## gas-phase ion-pair formation e⁻ + AlCl3(NHMe2) → AlCl3⁻ + HNMe2⁺ + e⁻
PBE0-D3(BJ)//ωB97X-D3(BJ) results
remark: not checked against measurements
thermodynamic threshold energy at 0 K: 8.45 eV

## dissociative ionization of gaseous InBr2I into InBr2 + I⁺ + 2 e⁻ by electron impact
r2SCAN-D4//ωB97X-D3(BJ) results
remark: not checked against measurements
thermodynamic threshold energy at 0 K: 12.91 eV

## the gas-phase dissociative electron attachment e⁻ + i-C3F7I → i-C3F7 + I⁻, parent molecule: heptafluoro-2-iodopropane
ωB97M-V//ωB97X-D3(BJ) results
remark: not checked against measurements
thermodynamic threshold energy at 0 K: -0.84 eV

## gas-phase dissociative ionization e⁻ + Se(OMe) → Se⁺ + OCH3 + 2 e⁻
PBE0-D3(BJ)//ωB97X-D3(BJ) results
remark: not checked against measurements
thermodynamic threshold energy at 0 K: 12.04 eV

## the gas-phase dissociative electron attachment e⁻ + HfHCl → HfH + Cl⁻
PBE0-D3(BJ)//ωB97X-D3(BJ) results
remark: not checked against measurements
thermodynamic threshold energy at 0 K: 1.73 eV

## gas-phase ion-pair formation e⁻ + Ru(cod)(CO)3 → Ru(CO)3⁻ + cod⁺ + e⁻, cod: 1,5-cyclooctadiene
ωB97M-V//ωB97X-D3(BJ) results
remark: not checked against measurements
thermodynamic threshold energy at 0 K: 9.46 eV

## gas-phase dissociative electron attachment e⁻ + VCl3(NHMe) → VCl2(NHMe)⁻ + Cl
PBE0-D3(BJ)//ωB97X-D3(BJ) results
remark: not checked against measurements
thermodynamic threshold energy at 0 K: 1.55 eV

## gas-phase dissociative electron attachment e⁻ + In(EtCp)Me2 → InMe2 + EtCp⁻
ωB97M-V//ωB97X-D3(BJ) results
remark: not checked against measurements
thermodynamic threshold energy at 0 K: 0.88 eV

## gas-phase dissociative ionization e⁻ + AlH(NEt2) → AlH⁺ + NEt2 + 2 e⁻
CCSD(T)//ωB97X-D3(BJ) results
remark: not checked against measurements
thermodynamic threshold energy at 0 K: 10.74 eV

## gas-phase dissociative ionization e⁻ + SiH(NEt2)2 → Si(NEt2)2⁺ + H + 2 e⁻
r2SCAN-D4//ωB97X-D3(BJ) results
remark: not checked against measurements
thermodynamic threshold energy at 0 K: 8.92 eV

## capture of a free electron by vapor-phase ZnCl2(OH2) with dissociation to ZnCl2⁻ + H2O
ωB97M-V//ωB97X-D3(BJ) results
remark: not checked against measurements
thermodynamic threshold energy at 0 K: -0.55 eV

## gas-phase dissociative ionization e⁻ + GaH2(OEt) → GaH(OEt)⁺ + H + 2 e⁻
r2SCAN-D4//ωB97X-D3(BJ) results
remark: not checked against measurements
thermodynamic threshold energy at 0 K: 10.24 eV